formula	case	functional	remark	result
bare TiN(100)	reaction Mo(CO)6 → Mo(CO)5* + CO* at a full inhibitor layer of 3-hexyne (bound by hexyne → C6H9* + ½ H2; 2.8 per nm²), 1.78 nm² cell, gas at 10 Pa	transition-state theory on r2SCAN+rVV10	not checked against measurements; from a constrained structure, not a true saddle; its electronic state is in doubt; with estimated vibrations	Arrhenius activation energy E$_{a}$ with the adsorbed state as initial state, T = 250 °C 1.10 eV; log10 of the attempt frequency for reaction from the adsorbed state in s⁻¹ at 250 °C 10.6; log10 of the rate constant from the adsorbed state in s⁻¹ at 250 °C 0.0; log10 of the back-reaction rate constant in s⁻¹ at 250 °C 8.8; log10 of the forward rate per site in s⁻¹ at 250 °C, ignoring the reverse reaction -8.1
bare amorphous HfO2	HfCl4 adsorbed on a full inhibitor layer of aniline (bound by aniline → C6H6N* + H*; 1.7 per nm²), less one molecule per cell,, 1.19 nm² cell, gas at 10 Pa	transition-state theory on ωB97M-V//r2SCAN+rVV10	not checked against measurements; one patch of a glass that a learned potential made; the reference layer relaxed to a lower form; with estimated vibrations	log10 of the fractional coverage of physisorbed or chemisorbed intact molecules in equilibrium with the gas at 250 °C, not counting reactions 0.0